{"formula": "Ge(100)-(2×1):H,OH with one of each on every dimer and all OH along the same edge of the row", "case": "C atom (in CH3; bonded to 3 H, and to Ge of the surface) of reacted InMe3 (split into C2H6In (on O) and CH3 (on Ge)), at a coverage of 0.78/nm²", "xc": "PBEsol ΔSCF on r²SCAN+rVV10 geometries", "remark": "not checked against measurements; other products may be lower", "ΔEB(C 1s) relative to gas-phase TMIn (C bound to 3 H and In) [eV]": -0.64}
{"formula": "pristine Pt(111)", "case": "surface Pt atom (bonded to 9 Pt, and to C of the adsorbate; 0.2 Å above the adsorbate-free surface's top heavy atom; one of 6 alike) beside reacted dicobalt hexacarbonyl tert-butylacetylene (split into C12H9Co2O6 (on Pt) and H (on Pt)), at a coverage of 0.94/nm²", "xc": "RPBE ΔSCF on r²SCAN+rVV10 geometries", "remark": "its lab check passed, but had no case like this; other products may be lower", "Pt 4f7/2 core-level binding energy relative to EF (calibrated against one experimental peak) [eV]": 71.51, "ΔBE(Pt 4f7/2) vs. the substrate peak [eV]": 0.45}
{"formula": "NiAl (nickel monoaluminide)", "sg": "Pm-3m, no. 221", "case": "random distribution of F on the Ni sublattice, defect-to-lattice-site ratio 2.8:100, corresponding to 6% of the nickel positions", "xc": "r²SCAN on PBEsol geometries", "remark": "many defects may have changed form on relaxing", "approximate percentage of the projected density of states at EF on Ni atoms [%]": 90, "approximate percentage of the projected density of states at EF on Al atoms [%]": 9, "approximate percentage of the projected density of states at EF on F atoms [%]": 1}
{"formula": "aqueous cleavage of the Zn-O bond of Zn(OH)(H2O)2-OSn(OH)3 (a cluster model of an oxide of In, Ga, Zn or Sn, such as IGZO or ITO) by H2O2 (keeping its O-O bond)", "case": "3 extra explicit H2O, [etchant] = 1 M, incoming ligand coordinates to the metal first", "xc": "r²SCAN-D4/SMD//B3LYP-D4", "remark": "this method missed its lab check; includes the metal's uptake of water; the metal may hold too few waters; forms with a further bridge, which can be much lower, were left out", "relative Gibbs energy of the pre-reactive complex (25 °C, separated reactants as zero) [kJ mol⁻¹]": -114.9, "activation free energy from the separated reactants to the first transition state (Zn–O bond formation) at 25 °C [kJ mol⁻¹]": -94.6, "free-energy difference at 25 °C (first intermediate, with the bond intact and a non-water entering group attached to the metal, minus separated reactants) [kJ mol⁻¹]": -106.1, "Gibbs free energy change at 25 °C from the separated reactants to the second intermediate, with the bond intact and a new non-water ligand on the metal center [kJ mol⁻¹]": -106.0, "Gibbs free energy of TS3 (Zn-O bond cleavage) relative to the separated reactants at 25 °C [kJ mol⁻¹]": -78.5, "relative free energy of the product complex (PC) at 25 °C, with the sum of the isolated reactants set to zero [kJ mol⁻¹]": -86.7}
{"formula": "amorphous In-Ga mixed oxide with a molar In-to-Ga ratio of 1:1", "case": "In atom (bonded to 6 O at 2.16 to 2.24 Å), pristine structure from quench run 6", "xc": "r²SCAN with semicore states", "remark": "such values missed their lab check, which had only other elements; a learned potential made the glass; the sign means little, as η is near 1", "quadrupole coupling constant C_Q of ¹¹⁵In [MHz]": -95}
{"formula": "bare NiSi(010), in the setting Pnma, whose b is the shortest axis", "case": "I atom (bonded to Hf, and to Ni and Si of the surface) of intact adsorbed HfI4, coverage 0.89 per nm²", "xc": "RPBE ΔSCF on r²SCAN+rVV10 geometries", "remark": "its lab check passed, but had no case like this; the thin slab distorts; the surface is metastable, as it has a lower form; partly dissociated, with a bond stretched by over 18%; at best metastable, as a reacted form is lower", "I 3d5/2 core-level binding energy relative to EF (calibrated against one experimental peak) [eV]": 619.34}
{"formula": "the reaction H2O* → OH* + H* on Mo(110) precovered with 4.5 N(CH3)2 per nm²", "case": "1.12 nm² cell", "xc": "optB88-vdW//rev-vdW-DF2", "remark": "the same calculation in rev-vdW-DF2 missed its lab check on clean surfaces' barriers; the layer rearranges into a higher form than its reference, and a lower one may exist; any barrier to entering the layer is left out", "transition-state energy relative to the gas-phase reactant [eV]": 0.09}
{"formula": "H-terminated Si(110) (one H per surface Si atom)", "case": "etch step (*Si)(*SiH)2SiBr + Br2(g) → (*Si)(*SiH)SiBr2 + *SiHBr (Br2 breaking the Si-Si chain bond), 1.25 nm² surface cell", "xc": "r²SCAN+rVV10", "remark": "its k-points omit Γ, so the gap may be too wide", "calculated Eg of the thin slab before reaction, surface states included [eV]": 2.08}